formula, symmetry, case, method, remark, result
hexagonal CoAg2Sn2 intermetallic, "P-6m2, No. 187", "(11-20)-oriented surface, 8.8 Å film", r²SCAN+rVV10, -, density of electronic states g(E) within roughly 0.2 eV on either side of the Fermi level 0.577 states/eV per atom
rhombohedral FePd intermetallic, "R-3m, No. 166", "(10-10)-oriented surface, 6.3 Å film", PBE, -, density of electronic states g(E) within roughly 0.2 eV on either side of the Fermi level 0.856 states/eV per atom; spin polarisation of the electronic states near the Fermi level -63.72 %; largest single-site spin moment (m_max) 3.037 Bohr magnetons
hexagonal Ti3Sn(0001) slab, -, 4.8 Å film, AM05, doubtful: it includes the strain energy of another functional's geometry, surface energy σ 1.8 J/m^2
trigonal GeSi3C3Sn, "P3m1, No. 156", "indium-for-silicon substitution (InSi) (next to 3 C), 1 in 12", PET-OMAD-S (machine-learned potential), -, substitutional energy 0.6 eV
tetragonal GaAl2NP2(1 0 0) slab, "I-4m2, No. 119", 7.3 Å film, HSE06@PBE, -, E_vac − E_VBM 5.5 eV
MgPb, R-3m, "(11-20) surface, 3.6 Å film", PBE, -, surface energy σ 0.5 J/m^2
trigonal CSi2(11-20) slab, "P3m1, No. 156", 6.4 Å film, PBEsol, -, E_vac − E_CBM 4.9 eV
Si3Ge, Imm2, "(010) surface, 19.3 Å film, hydrogen-capped", SevenNet-0 (machine-learned potential), -, E_surf with the bulk solid and H2 molecules as reference states 0.009 J/m^2